Calculated properties

monoclinic ordered InP0.5Sb0.5 [C2/m, monoclinic] was studied in optB86b-vdW, where its ΔHf equals 0.00 eV/atom.

Within SevenNet-l3i5 (machine-learned potential), monoclinic Ti4B3C [Cm, monoclinic] is found to have a ΔHf of -0.81 eV/atom.

triclinic ordered YCuSnSe2.5S0.5 [P1, triclinic] was studied in BEEF-vdW, where its ΔHf equals -1.00 eV/atom.

Within DFT (LDA), rhombohedral ZnSc2O [R3m, rhombohedral] (remark: doubtful: it includes the strain energy of another functional's geometry) is found to have a ΔHf of -1.74 eV/atom.

ScZn2BiO6 [R3] was studied in SevenNet-0 (machine-learned potential), where its ΔHf equals -1.73 eV/atom.

Within OFR2, Ga4AsSb3 [Pmm2] is found to have a ΔHf of -0.22 eV/atom.

triclinic InPOTeSe2 [P1, triclinic] was studied in r²SCAN+D3(BJ)-ATM, where its ΔHf equals -0.66 eV/atom.

L21 AuAgZn2 was studied in DFT (PBEsol), where its ΔHf equals -0.17 eV/atom.

trigonal YIn2S3 [P-3m1, trigonal] was studied in WC, where its ΔHf equals -1.21 eV/atom.

TiTaRuAl5 [P4/mmm] was studied in optB88-vdW (remark: doubtful: it includes the strain energy of another functional's geometry), where its ΔHf equals -0.30 eV/atom.

Within SevenNet-0 (machine-learned potential), TaVC [P31m] is found to have a ΔHf of -0.54 eV/atom.

orthorhombic CaCrOSe [Pmn2_1, orthorhombic] was studied in hybrid DFT (HSE06) (remark: doubtful: it relaxed to a cell whose proportions differ from the given one's by over 8%), where its ΔHf equals -1.81 eV/atom.

Within DFT (PBEsol), Lu4SnC2Sb [P-6m2] is found to have a ΔHf of -0.70 eV/atom.

Within DFT (r2SCAN), monoclinic Be2Cd3SeS4 [Cm, monoclinic] is found to have a ΔHf of -0.89 eV/atom.

cubic Rb2CaMgF6 [Fm-3m, cubic] was studied in DFT (LDA) (remark: doubtful: it includes the strain energy of another functional's geometry), where its ΔHf equals -3.62 eV/atom.

Within SevenNet-0 (machine-learned potential), tetragonal ordered Mg0.75Zn0.25O [P4/nmm, tetragonal] is found to have a ΔHf of -2.39 eV/atom.

orthorhombic Ta2Ru2CN3 [Pmm2, orthorhombic] was studied in OFR2 (remark: doubtful: it includes the strain energy of another functional's geometry), where its ΔHf equals -0.40 eV/atom.

trigonal ordered In0.375Ga0.625P [P3m1, trigonal] was studied in r²SCAN+D3(BJ), where its ΔHf equals -0.42 eV/atom.

SiGe3 [R3m] was studied in PET-MAD-S 1.6 (machine-learned potential), where its ΔHf equals 0.01 eV/atom.

orthorhombic ZrNb2CN2 [Imm2, orthorhombic] was studied in RPA@r²SCAN, where its ΔHf equals -1.17 eV/atom.

rhombohedral B3N2As [R32, rhombohedral] was studied in rev-vdW-DF2, where its ΔHf equals -0.54 eV/atom.

tetragonal BaCd2PtSi [I4mm, tetragonal] was studied in optB86b-vdW, where its ΔHf equals -0.49 eV/atom.

tetragonal AgCd2AlO4 [I-42m, tetragonal] was studied in DFT (LDA), where its ΔHf equals -1.57 eV/atom.

Within hybrid DFT (HSE06), tetragonal SrMgZnIn2 [I-4m2, tetragonal] (remark: doubtful: it includes the strain energy of another functional's geometry) is found to have a ΔHf of -0.30 eV/atom.